Calculated properties

## Ge(100)-(2×1), with one OH and one H on each dimer, and every OH on the same side of the row, Br atom (no bond to the surface; accepting 2 H bonds from O) of reacted HBr (split into Br (with no bond to the surface) and H (on O)), coverage 0.78 per nm²
r2SCAN+rVV10 results
remark: other products may be lower
shortest hydrogen-bond length from H to its acceptor (accepted from O): 2.04 Å
height above the adsorbate-free surface's top heavy atom: 0.0 Å

## amorphous Si3N4 terminated with 4.3 F and 4.3 NH per nm², Br atom (no bond to the surface; accepting 2 H bonds from N) of reacted HBr (split into Br (with no bond to the surface) and H (on N)), adsorption density 0.86 nm⁻²
r2SCAN+rVV10 results
remark: one small patch, and a learned potential made the glass; the surface is metastable, as it has a lower form; other products may be lower
shortest hydrogen-bond length from H to its acceptor (accepted from N): 1.98 Å
height above the adsorbate-free surface's top heavy atom: 0.8 Å